Computed values

Task: estimate the r2SCAN+rVV10 result for Pb4Sn4Te5Se3 (space group Cm) (remark: doubtful: the cell and its end members may not have kept one structure).
Answer: enthalpy of mixing ΔH_mix from the P21/m end members PbSnSe2 and PbSnTe2 34.34 meV/atom

Task: estimate the DFT-HSE06 result for Pb2Sn2TeSe3 (space group Cm) (remark: doubtful: it includes the strain energy of another functional's geometry).
Answer: enthalpy of mixing ΔH_mix from the P21/m end members PbSnSe2 and PbSnTe2 23.16 meV/atom